Y2O2S in P-3m1 (temperature: 300, grain: 20) was studied in Boltzmann equation in PET-MAD, on a structure that the potential relaxed and DFT didn't, where its MLIP-BTE ⟨κ_lat⟩ at room temperature equals 13.96 W m-1 K-1, its largest principal value of the lattice thermal conductivity tensor at room temperature (machine learning interatomic potential, phonon BTE) equals 15.48 W m-1 K-1, its smallest eigenvalue of κ_lat (ML potential, phonon BTE, T = 300 K) equals 10.92 W m-1 K-1, its lattice thermal conductivity anisotropy ratio κ_max/κ_min at room temperature (BTE, machine-learned potential) equals 1.42, its isotopically pure mean κL at room temperature (MLIP, BTE) equals 14.03 W m-1 K-1 and its average phonon broadening relative to mode frequency at room temperature from the BTE with a machine-learning force field equals 1.16 %.

Within Boltzmann equation in PET-MAD, on a structure that the potential relaxed and DFT didn't, Ba3Lu2Y2O9 in R3 (temperature: 300) is found to have a MLIP-BTE ⟨κ_lat⟩ at room temperature of 1.54 W m-1 K-1, an isotopically pure mean κL at room temperature (MLIP, BTE) of 1.54 W m-1 K-1, an average phonon broadening relative to mode frequency at room temperature from the BTE with a machine-learning force field of 5.02 %, a wave-like tunneling fraction of κL at room temperature from the Boltzmann transport equation with a machine learning potential of 32.39 %, a proportion of heat-carrying phonon scattering due to 4-phonon interactions at room temperature (Peierls-Boltzmann equation, machine-learning force field) of 9.4 % and a Λ at κ_cum/κL = 0.5 (MLP-based phonon BTE, 300 K) of 8.7 nm.

BaLa2Si2O8 in P3 (temperature: 300) was studied in Boltzmann equation in PET-MAD, on a structure that the potential relaxed and DFT didn't, where its MLIP-BTE ⟨κ_lat⟩ at room temperature equals 0.66 W m-1 K-1, its largest principal value of the lattice thermal conductivity tensor at room temperature (machine learning interatomic potential, phonon BTE) equals 0.86 W m-1 K-1, its smallest eigenvalue of κ_lat (ML potential, phonon BTE, T = 300 K) equals 0.56 W m-1 K-1, its lattice thermal conductivity anisotropy ratio κ_max/κ_min at room temperature (BTE, machine-learned potential) equals 1.54, its isotopically pure mean κL at room temperature (MLIP, BTE) equals 0.66 W m-1 K-1 and its average phonon broadening relative to mode frequency at room temperature from the BTE with a machine-learning force field equals 7.23 %.

Within Boltzmann equation in PET-MAD, on a structure that the potential relaxed and DFT didn't, AlGe2P in Pmm2 (temperature: 300) is found to have a MLIP-BTE ⟨κ_lat⟩ at room temperature of 22.69 W m-1 K-1, a largest principal value of the lattice thermal conductivity tensor at room temperature (machine learning interatomic potential, phonon BTE) of 30.56 W m-1 K-1, a smallest eigenvalue of κ_lat (ML potential, phonon BTE, T = 300 K) of 15.73 W m-1 K-1, a lattice thermal conductivity anisotropy ratio κ_max/κ_min at room temperature (BTE, machine-learned potential) of 1.94, an isotopically pure mean κL at room temperature (MLIP, BTE) of 24.37 W m-1 K-1 and an average phonon broadening relative to mode frequency at room temperature from the BTE with a machine-learning force field of 0.40 %.

Within Boltzmann equation in PET-OMat, on a structure that the potential relaxed and DFT didn't, Mg2FeWO6 in R3 (temperature: 300) is found to have a MLIP-BTE ⟨κ_lat⟩ at room temperature of 4.53 W m-1 K-1, a largest principal value of the lattice thermal conductivity tensor at room temperature (machine learning interatomic potential, phonon BTE) of 4.68 W m-1 K-1, a smallest eigenvalue of κ_lat (ML potential, phonon BTE, T = 300 K) of 4.46 W m-1 K-1, a lattice thermal conductivity anisotropy ratio κ_max/κ_min at room temperature (BTE, machine-learned potential) of 1.05, an isotopically pure mean κL at room temperature (MLIP, BTE) of 4.55 W m-1 K-1 and an average phonon broadening relative to mode frequency at room temperature from the BTE with a machine-learning force field of 2.39 %.

Zn4BiSb7 in P21 (temperature: 300) was studied in Boltzmann equation in PET-MAD, on a structure that the potential relaxed and DFT didn't, where its MLIP-BTE ⟨κ_lat⟩ at room temperature equals 4.35 W m-1 K-1, its largest principal value of the lattice thermal conductivity tensor at room temperature (machine learning interatomic potential, phonon BTE) equals 4.81 W m-1 K-1, its smallest eigenvalue of κ_lat (ML potential, phonon BTE, T = 300 K) equals 3.51 W m-1 K-1, its lattice thermal conductivity anisotropy ratio κ_max/κ_min at room temperature (BTE, machine-learned potential) equals 1.37, its isotopically pure mean κL at room temperature (MLIP, BTE) equals 4.38 W m-1 K-1 and its average phonon broadening relative to mode frequency at room temperature from the BTE with a machine-learning force field equals 0.92 %.

Cu3Sc3Te2Se4 in P31m (temperature: 300) was studied in Boltzmann equation in PET-MAD, on a structure that the potential relaxed and DFT didn't, where its MLIP-BTE ⟨κ_lat⟩ at room temperature equals 2.37 W m-1 K-1, its largest principal value of the lattice thermal conductivity tensor at room temperature (machine learning interatomic potential, phonon BTE) equals 2.61 W m-1 K-1, its smallest eigenvalue of κ_lat (ML potential, phonon BTE, T = 300 K) equals 1.89 W m-1 K-1, its lattice thermal conductivity anisotropy ratio κ_max/κ_min at room temperature (BTE, machine-learned potential) equals 1.39, its isotopically pure mean κL at room temperature (MLIP, BTE) equals 2.38 W m-1 K-1 and its average phonon broadening relative to mode frequency at room temperature from the BTE with a machine-learning force field equals 3.70 %.

Within Boltzmann equation in PET-MAD, on a structure that the potential relaxed and DFT didn't, Cd2SiS4 in I-4 (temperature: 300) is found to have a MLIP-BTE ⟨κ_lat⟩ at room temperature of 4.39 W m-1 K-1, a largest principal value of the lattice thermal conductivity tensor at room temperature (machine learning interatomic potential, phonon BTE) of 4.80 W m-1 K-1, a smallest eigenvalue of κ_lat (ML potential, phonon BTE, T = 300 K) of 3.56 W m-1 K-1, a lattice thermal conductivity anisotropy ratio κ_max/κ_min at room temperature (BTE, machine-learned potential) of 1.35, an isotopically pure mean κL at room temperature (MLIP, BTE) of 4.47 W m-1 K-1 and an average phonon broadening relative to mode frequency at room temperature from the BTE with a machine-learning force field of 1.98 %.

Ca2SnO4 in Pbca (temperature: 300) was studied in Boltzmann equation in PET-MAD, on a structure that the potential relaxed and DFT didn't, where its MLIP-BTE ⟨κ_lat⟩ at room temperature equals 6.16 W m-1 K-1, its largest principal value of the lattice thermal conductivity tensor at room temperature (machine learning interatomic potential, phonon BTE) equals 6.48 W m-1 K-1, its smallest eigenvalue of κ_lat (ML potential, phonon BTE, T = 300 K) equals 5.90 W m-1 K-1, its lattice thermal conductivity anisotropy ratio κ_max/κ_min at room temperature (BTE, machine-learned potential) equals 1.10, its isotopically pure mean κL at room temperature (MLIP, BTE) equals 6.22 W m-1 K-1 and its average phonon broadening relative to mode frequency at room temperature from the BTE with a machine-learning force field equals 1.85 %.

Within Boltzmann equation in PET-MAD, on a structure that the potential relaxed and DFT didn't, Na4Cu6O5 in P31c (temperature: 300) is found to have a MLIP-BTE ⟨κ_lat⟩ at room temperature of 0.92 W m-1 K-1, a largest principal value of the lattice thermal conductivity tensor at room temperature (machine learning interatomic potential, phonon BTE) of 0.92 W m-1 K-1, a smallest eigenvalue of κ_lat (ML potential, phonon BTE, T = 300 K) of 0.92 W m-1 K-1, a lattice thermal conductivity anisotropy ratio κ_max/κ_min at room temperature (BTE, machine-learned potential) of 1.00, an isotopically pure mean κL at room temperature (MLIP, BTE) of 0.92 W m-1 K-1 and an average phonon broadening relative to mode frequency at room temperature from the BTE with a machine-learning force field of 5.28 %.

TaIrSn in F-43m (temperature: 300, grain: 50) was studied in Boltzmann equation in PET-MAD, on a structure that the potential relaxed and DFT didn't, where its MLIP-BTE ⟨κ_lat⟩ at room temperature equals 15.20 W m-1 K-1, its largest principal value of the lattice thermal conductivity tensor at room temperature (machine learning interatomic potential, phonon BTE) equals 15.20 W m-1 K-1, its smallest eigenvalue of κ_lat (ML potential, phonon BTE, T = 300 K) equals 15.20 W m-1 K-1, its lattice thermal conductivity anisotropy ratio κ_max/κ_min at room temperature (BTE, machine-learned potential) equals 1.00, its isotopically pure mean κL at room temperature (MLIP, BTE) equals 15.37 W m-1 K-1 and its average phonon broadening relative to mode frequency at room temperature from the BTE with a machine-learning force field equals 0.59 %.

Within Boltzmann equation in PET-MAD, on a structure that the potential relaxed and DFT didn't, SiC in F-43m (temperature: 300, grain: 20) is found to have a MLIP-BTE ⟨κ_lat⟩ at room temperature of 483.95 W m-1 K-1, a largest principal value of the lattice thermal conductivity tensor at room temperature (machine learning interatomic potential, phonon BTE) of 483.95 W m-1 K-1, a smallest eigenvalue of κ_lat (ML potential, phonon BTE, T = 300 K) of 483.95 W m-1 K-1, a lattice thermal conductivity anisotropy ratio κ_max/κ_min at room temperature (BTE, machine-learned potential) of 1.00, an isotopically pure mean κL at room temperature (MLIP, BTE) of 548.33 W m-1 K-1 and an average phonon broadening relative to mode frequency at room temperature from the BTE with a machine-learning force field of 0.16 %. Experimentally, it has a thermal conductivity of 490 W/(m K) (β (3C), single crystal, 300 K).

ordered Mg0.5Zn0.5Se in P-4m2 (temperature: 300) was studied in Boltzmann equation in PET-MAD, on a structure that the potential relaxed and DFT didn't, where its MLIP-BTE ⟨κ_lat⟩ at room temperature equals 17.29 W m-1 K-1, its largest principal value of the lattice thermal conductivity tensor at room temperature (machine learning interatomic potential, phonon BTE) equals 18.03 W m-1 K-1, its smallest eigenvalue of κ_lat (ML potential, phonon BTE, T = 300 K) equals 15.82 W m-1 K-1, its lattice thermal conductivity anisotropy ratio κ_max/κ_min at room temperature (BTE, machine-learned potential) equals 1.14, its isotopically pure mean κL at room temperature (MLIP, BTE) equals 18.59 W m-1 K-1 and its average phonon broadening relative to mode frequency at room temperature from the BTE with a machine-learning force field equals 0.66 %.

Within Boltzmann equation in PET-MAD, on a structure that the potential relaxed and DFT didn't, Ba2TiO4 in P21/c (temperature: 300) is found to have a MLIP-BTE ⟨κ_lat⟩ at room temperature of 1.21 W m-1 K-1, a largest principal value of the lattice thermal conductivity tensor at room temperature (machine learning interatomic potential, phonon BTE) of 1.45 W m-1 K-1, a smallest eigenvalue of κ_lat (ML potential, phonon BTE, T = 300 K) of 1.07 W m-1 K-1, a lattice thermal conductivity anisotropy ratio κ_max/κ_min at room temperature (BTE, machine-learned potential) of 1.34, an isotopically pure mean κL at room temperature (MLIP, BTE) of 1.22 W m-1 K-1 and an average phonon broadening relative to mode frequency at room temperature from the BTE with a machine-learning force field of 4.87 %.

LiCa3AlO2N2 in R3m (temperature: 300, grain: 20) was studied in Boltzmann equation in PET-MAD, on a structure that the potential relaxed and DFT didn't, where its MLIP-BTE ⟨κ_lat⟩ at room temperature equals 11.88 W m-1 K-1, its largest principal value of the lattice thermal conductivity tensor at room temperature (machine learning interatomic potential, phonon BTE) equals 13.01 W m-1 K-1, its smallest eigenvalue of κ_lat (ML potential, phonon BTE, T = 300 K) equals 9.62 W m-1 K-1, its lattice thermal conductivity anisotropy ratio κ_max/κ_min at room temperature (BTE, machine-learned potential) equals 1.35, its isotopically pure mean κL at room temperature (MLIP, BTE) equals 12.12 W m-1 K-1 and its average phonon broadening relative to mode frequency at room temperature from the BTE with a machine-learning force field equals 1.39 %.

LaPtSbO6 in P312 (temperature: 300) was studied in Boltzmann equation in PET-MAD, on a structure that the potential relaxed and DFT didn't, where its MLIP-BTE ⟨κ_lat⟩ at room temperature equals 6.82 W m-1 K-1, its largest principal value of the lattice thermal conductivity tensor at room temperature (machine learning interatomic potential, phonon BTE) equals 7.83 W m-1 K-1, its smallest eigenvalue of κ_lat (ML potential, phonon BTE, T = 300 K) equals 4.80 W m-1 K-1, its lattice thermal conductivity anisotropy ratio κ_max/κ_min at room temperature (BTE, machine-learned potential) equals 1.63, its isotopically pure mean κL at room temperature (MLIP, BTE) equals 6.83 W m-1 K-1 and its average phonon broadening relative to mode frequency at room temperature from the BTE with a machine-learning force field equals 1.09 %.

Within Boltzmann equation in PET-MAD, on a structure that the potential relaxed and DFT didn't, Y2MgBe2Si2O10 in P21/c (temperature: 300) is found to have a MLIP-BTE ⟨κ_lat⟩ at room temperature of 6.55 W m-1 K-1, a largest principal value of the lattice thermal conductivity tensor at room temperature (machine learning interatomic potential, phonon BTE) of 7.90 W m-1 K-1, a smallest eigenvalue of κ_lat (ML potential, phonon BTE, T = 300 K) of 5.21 W m-1 K-1, a lattice thermal conductivity anisotropy ratio κ_max/κ_min at room temperature (BTE, machine-learned potential) of 1.52, an isotopically pure mean κL at room temperature (MLIP, BTE) of 6.57 W m-1 K-1 and an average phonon broadening relative to mode frequency at room temperature from the BTE with a machine-learning force field of 1.28 %.

Within Boltzmann equation in PET-MAD, on a structure that the potential relaxed and DFT didn't, ordered Cd0.5Zn0.5Te0.5Se0.5 in R3m (temperature: 300) is found to have a MLIP-BTE ⟨κ_lat⟩ at room temperature of 7.65 W m-1 K-1, a largest principal value of the lattice thermal conductivity tensor at room temperature (machine learning interatomic potential, phonon BTE) of 8.06 W m-1 K-1, a smallest eigenvalue of κ_lat (ML potential, phonon BTE, T = 300 K) of 6.83 W m-1 K-1, a lattice thermal conductivity anisotropy ratio κ_max/κ_min at room temperature (BTE, machine-learned potential) of 1.18, an isotopically pure mean κL at room temperature (MLIP, BTE) of 7.85 W m-1 K-1 and an average phonon broadening relative to mode frequency at room temperature from the BTE with a machine-learning force field of 1.63 %.

MgZnTe2 in P-4m2 (temperature: 300) was studied in Boltzmann equation in PET-MAD, on a structure that the potential relaxed and DFT didn't, where its MLIP-BTE ⟨κ_lat⟩ at room temperature equals 14.54 W m-1 K-1, its largest principal value of the lattice thermal conductivity tensor at room temperature (machine learning interatomic potential, phonon BTE) equals 15.37 W m-1 K-1, its smallest eigenvalue of κ_lat (ML potential, phonon BTE, T = 300 K) equals 12.89 W m-1 K-1, its lattice thermal conductivity anisotropy ratio κ_max/κ_min at room temperature (BTE, machine-learned potential) equals 1.19, its isotopically pure mean κL at room temperature (MLIP, BTE) equals 15.20 W m-1 K-1 and its average phonon broadening relative to mode frequency at room temperature from the BTE with a machine-learning force field equals 0.80 %.

ZnGe5As2 in P-4m2 (temperature: 300) was studied in Boltzmann equation in PET-MAD, on a structure that the potential relaxed and DFT didn't (remark: without scattering by electrons), where its MLIP-BTE ⟨κ_lat⟩ at room temperature equals 27.84 W m-1 K-1, its largest principal value of the lattice thermal conductivity tensor at room temperature (machine learning interatomic potential, phonon BTE) equals 30.52 W m-1 K-1, its smallest eigenvalue of κ_lat (ML potential, phonon BTE, T = 300 K) equals 22.50 W m-1 K-1, its lattice thermal conductivity anisotropy ratio κ_max/κ_min at room temperature (BTE, machine-learned potential) equals 1.36, its isotopically pure mean κL at room temperature (MLIP, BTE) equals 29.70 W m-1 K-1 and its 300 K lattice thermal conductivity (LTC) along a from the Peierls–Boltzmann equation using a machine-learned potential equals 30.52 W m-1 K-1.

BaW6Br3Cl11 in R3 (temperature: 300) was studied in Boltzmann equation in PET-MAD, on a structure that the potential relaxed and DFT didn't, where its MLIP-BTE ⟨κ_lat⟩ at room temperature equals 0.35 W m-1 K-1, its largest principal value of the lattice thermal conductivity tensor at room temperature (machine learning interatomic potential, phonon BTE) equals 0.38 W m-1 K-1, its smallest eigenvalue of κ_lat (ML potential, phonon BTE, T = 300 K) equals 0.28 W m-1 K-1, its lattice thermal conductivity anisotropy ratio κ_max/κ_min at room temperature (BTE, machine-learned potential) equals 1.37, its isotopically pure mean κL at room temperature (MLIP, BTE) equals 0.35 W m-1 K-1 and its average phonon broadening relative to mode frequency at room temperature from the BTE with a machine-learning force field equals 3.19 %.

Within Boltzmann equation in PET-MAD, on a structure that the potential relaxed and DFT didn't, HfZrNi2InBi in I-4 (temperature: 300) is found to have a MLIP-BTE ⟨κ_lat⟩ at room temperature of 6.71 W m-1 K-1, an isotopically pure mean κL at room temperature (MLIP, BTE) of 6.76 W m-1 K-1, an average phonon broadening relative to mode frequency at room temperature from the BTE with a machine-learning force field of 0.90 %, a proportion of heat-carrying phonon scattering due to 4-phonon interactions at room temperature (Peierls-Boltzmann equation, machine-learning force field) of 4.0 % and a Λ at κ_cum/κL = 0.5 (MLP-based phonon BTE, 300 K) of 38.8 nm.

Within Boltzmann equation in PET-MAD, on a structure that the potential relaxed and DFT didn't, Na4TeO5 in P21/c (temperature: 300) is found to have a MLIP-BTE ⟨κ_lat⟩ at room temperature of 3.55 W m-1 K-1, a largest principal value of the lattice thermal conductivity tensor at room temperature (machine learning interatomic potential, phonon BTE) of 3.98 W m-1 K-1, a smallest eigenvalue of κ_lat (ML potential, phonon BTE, T = 300 K) of 3.13 W m-1 K-1, a lattice thermal conductivity anisotropy ratio κ_max/κ_min at room temperature (BTE, machine-learned potential) of 1.27, an isotopically pure mean κL at room temperature (MLIP, BTE) of 3.56 W m-1 K-1 and an average phonon broadening relative to mode frequency at room temperature from the BTE with a machine-learning force field of 2.37 %.

ZnGaSbTe in R3m (temperature: 300) was studied in Boltzmann equation in PET-MAD, on a structure that the potential relaxed and DFT didn't, where its MLIP-BTE ⟨κ_lat⟩ at room temperature equals 18.38 W m-1 K-1, its largest principal value of the lattice thermal conductivity tensor at room temperature (machine learning interatomic potential, phonon BTE) equals 18.59 W m-1 K-1, its smallest eigenvalue of κ_lat (ML potential, phonon BTE, T = 300 K) equals 18.28 W m-1 K-1, its lattice thermal conductivity anisotropy ratio κ_max/κ_min at room temperature (BTE, machine-learned potential) equals 1.02, its isotopically pure mean κL at room temperature (MLIP, BTE) equals 18.91 W m-1 K-1 and its average phonon broadening relative to mode frequency at room temperature from the BTE with a machine-learning force field equals 0.68 %.

Within Boltzmann equation in PET-MAD, on a structure that the potential relaxed and DFT didn't, Sr3PbSc2Ga2O10 in P1 (temperature: 300) is found to have a MLIP-BTE ⟨κ_lat⟩ at room temperature of 1.49 W m-1 K-1, a largest principal value of the lattice thermal conductivity tensor at room temperature (machine learning interatomic potential, phonon BTE) of 1.58 W m-1 K-1, a smallest eigenvalue of κ_lat (ML potential, phonon BTE, T = 300 K) of 1.35 W m-1 K-1, a lattice thermal conductivity anisotropy ratio κ_max/κ_min at room temperature (BTE, machine-learned potential) of 1.17, an isotopically pure mean κL at room temperature (MLIP, BTE) of 1.49 W m-1 K-1 and an average phonon broadening relative to mode frequency at room temperature from the BTE with a machine-learning force field of 4.96 %.

Within Boltzmann equation in PET-MAD, on a structure that the potential relaxed and DFT didn't, La3Au3BiSb3 in R3c (temperature: 300) is found to have a MLIP-BTE ⟨κ_lat⟩ at room temperature of 0.99 W m-1 K-1, a largest principal value of the lattice thermal conductivity tensor at room temperature (machine learning interatomic potential, phonon BTE) of 1.07 W m-1 K-1, a smallest eigenvalue of κ_lat (ML potential, phonon BTE, T = 300 K) of 0.95 W m-1 K-1, a lattice thermal conductivity anisotropy ratio κ_max/κ_min at room temperature (BTE, machine-learned potential) of 1.13, an isotopically pure mean κL at room temperature (MLIP, BTE) of 0.99 W m-1 K-1 and an average phonon broadening relative to mode frequency at room temperature from the BTE with a machine-learning force field of 2.41 %.

CaHgO2 in R-3m (temperature: 300) was studied in Boltzmann equation in PET-MAD, on a structure that the potential relaxed and DFT didn't, where its MLIP-BTE ⟨κ_lat⟩ at room temperature equals 13.35 W m-1 K-1, its largest principal value of the lattice thermal conductivity tensor at room temperature (machine learning interatomic potential, phonon BTE) equals 16.47 W m-1 K-1, its smallest eigenvalue of κ_lat (ML potential, phonon BTE, T = 300 K) equals 11.79 W m-1 K-1, its lattice thermal conductivity anisotropy ratio κ_max/κ_min at room temperature (BTE, machine-learned potential) equals 1.40, its isotopically pure mean κL at room temperature (MLIP, BTE) equals 13.56 W m-1 K-1 and its average phonon broadening relative to mode frequency at room temperature from the BTE with a machine-learning force field equals 2.26 %.

Within Boltzmann equation in PET-MAD, on a structure that the potential relaxed and DFT didn't, ZnPtS2 in P42/mmc (temperature: 300) is found to have a MLIP-BTE ⟨κ_lat⟩ at room temperature of 30.40 W m-1 K-1, a largest principal value of the lattice thermal conductivity tensor at room temperature (machine learning interatomic potential, phonon BTE) of 37.36 W m-1 K-1, a smallest eigenvalue of κ_lat (ML potential, phonon BTE, T = 300 K) of 16.47 W m-1 K-1, a lattice thermal conductivity anisotropy ratio κ_max/κ_min at room temperature (BTE, machine-learned potential) of 2.27, an isotopically pure mean κL at room temperature (MLIP, BTE) of 32.28 W m-1 K-1 and an average phonon broadening relative to mode frequency at room temperature from the BTE with a machine-learning force field of 0.50 %.

Cu2MgO4 in P2/m (temperature: 300) was studied in Boltzmann equation in PET-MAD, on a structure that the potential relaxed and DFT didn't, where its MLIP-BTE ⟨κ_lat⟩ at room temperature equals 19.34 W m-1 K-1, its largest principal value of the lattice thermal conductivity tensor at room temperature (machine learning interatomic potential, phonon BTE) equals 45.55 W m-1 K-1, its smallest eigenvalue of κ_lat (ML potential, phonon BTE, T = 300 K) equals 5.40 W m-1 K-1, its lattice thermal conductivity anisotropy ratio κ_max/κ_min at room temperature (BTE, machine-learned potential) equals 8.43, its isotopically pure mean κL at room temperature (MLIP, BTE) equals 19.63 W m-1 K-1 and its average phonon broadening relative to mode frequency at room temperature from the BTE with a machine-learning force field equals 1.72 %.

Within Boltzmann equation in PET-MAD, on a structure that the potential relaxed and DFT didn't, NaGaAlSnAs3 in R3m (temperature: 300) is found to have a MLIP-BTE ⟨κ_lat⟩ at room temperature of 6.36 W m-1 K-1, a largest principal value of the lattice thermal conductivity tensor at room temperature (machine learning interatomic potential, phonon BTE) of 8.75 W m-1 K-1, a smallest eigenvalue of κ_lat (ML potential, phonon BTE, T = 300 K) of 1.59 W m-1 K-1, a lattice thermal conductivity anisotropy ratio κ_max/κ_min at room temperature (BTE, machine-learned potential) of 5.51, an isotopically pure mean κL at room temperature (MLIP, BTE) of 6.51 W m-1 K-1 and an average phonon broadening relative to mode frequency at room temperature from the BTE with a machine-learning force field of 0.94 %.

Within Boltzmann equation in PET-MAD, on a structure that the potential relaxed and DFT didn't, LaTiTaO6 in P6322 (temperature: 300) is found to have a MLIP-BTE ⟨κ_lat⟩ at room temperature of 2.38 W m-1 K-1, a largest principal value of the lattice thermal conductivity tensor at room temperature (machine learning interatomic potential, phonon BTE) of 2.51 W m-1 K-1, a smallest eigenvalue of κ_lat (ML potential, phonon BTE, T = 300 K) of 2.13 W m-1 K-1, a lattice thermal conductivity anisotropy ratio κ_max/κ_min at room temperature (BTE, machine-learned potential) of 1.18, an isotopically pure mean κL at room temperature (MLIP, BTE) of 2.40 W m-1 K-1 and an average phonon broadening relative to mode frequency at room temperature from the BTE with a machine-learning force field of 4.42 %.

Within Boltzmann equation in PET-MAD, on a structure that the potential relaxed and DFT didn't, MgBe2Cl6 in Pbcn (temperature: 300) is found to have a MLIP-BTE ⟨κ_lat⟩ at room temperature of 1.13 W m-1 K-1, a largest principal value of the lattice thermal conductivity tensor at room temperature (machine learning interatomic potential, phonon BTE) of 1.51 W m-1 K-1, a smallest eigenvalue of κ_lat (ML potential, phonon BTE, T = 300 K) of 0.91 W m-1 K-1, a lattice thermal conductivity anisotropy ratio κ_max/κ_min at room temperature (BTE, machine-learned potential) of 1.65, an isotopically pure mean κL at room temperature (MLIP, BTE) of 1.14 W m-1 K-1 and an average phonon broadening relative to mode frequency at room temperature from the BTE with a machine-learning force field of 3.76 %.